DFT results

DFT (PBEsol) run on monolayer SnTe in the SnS structure, at -2% strain along the armchair axis with the other axis held, in a form that is relaxed from a start with the two planes slid opposite ways, and the metals close together between the chalcogens, on the polar form's lattice (remark: not checked against measurements; the gap closes, so it's sensitive to the k-mesh; it has no polar well) finished: E − E_polar = 267.88 meV per 4-atom cell
DFT-LDA run on SnS-type single-layer SnSiSeTe (top sublayer Si + Se, bottom sublayer Sn + Te), in a form that is relaxed from a start with the two planes slid opposite ways, and the metals close together between the chalcogens, on the polar form's lattice (remark: not checked against measurements; the gap closes away from the polar form, so it's sensitive to the k-mesh) finished: E − E_polar = -413.78 meV per 4-atom cell
DFT-LDA run on an SnS-type monolayer of SnGeS2 (Ge and S above, Sn and S below), in a form with no polar shift, on its own relaxed lattice (remark: not checked against measurements) finished: E − E_polar = 51.78 meV per 4-atom cell
DFT (r2SCAN) run on an SnS-type monolayer of Ge2SSe (Ge and S above, Ge and Se below), in a form with the polar displacement along the diagonal, on its own relaxed lattice (remark: not checked against measurements; the gap closes away from the polar form, so it's sensitive to the k-mesh) finished: E − E_polar = 151.17 meV per 4-atom cell
DFT (PBEsol) run on monolayer SiSe in the SnS structure, in a form with the polar displacement turned along the zigzag axis, on the polar form's lattice (remark: not checked against measurements; the gap closes away from the polar form, so it's sensitive to the k-mesh; the gap closes, so it's sensitive to the k-mesh) finished: E − E_polar = 47.16 meV per 4-atom cell